formula; symmetry; method; mean Bader basin volume (Pu) [Å³]; mean Bader basin volume (Ni) [Å³]; mean Bader basin volume (Sb) [Å³]
tetragonal NiPu2Sb4; P-4m2; r²SCAN+rVV10; 21.5; 14.5; 28.8